Task: estimate the LDA result for tetragonal CdSe5Zn4 (#119) (+1.2% biaxial strain in the (001) plane).
Answer: reciprocal of the direction-averaged inverse hole effective mass 0.192 m₀, elastic strain energy 1.527 meV per atom and ⟨σ∥⟩ (tension positive) 0.880 GPa